Simulation summary

1. CsRbHfBr4I2 in Cm: r2SCAN meta-GGA (remark: doubtful) hole mass (harmonic mean over directions) 1.242 m_e
2. MgCu2GeO4 in I-4: r2SCAN meta-GGA lowest optical phonon at the zone centre (negative if imaginary) -86.80 cm⁻¹